Computed values

Crystal, Symmetry, Method, Remark, Highest Γ-point phonon frequency [cm-1]
AuCd5Pd2, "Cmmm, orthorhombic", DFT (r2SCAN), without LO-TO splitting, 170
CdPb3Se2Te2, "R3m, rhombohedral", hybrid DFT (HSE06), without LO-TO splitting, 145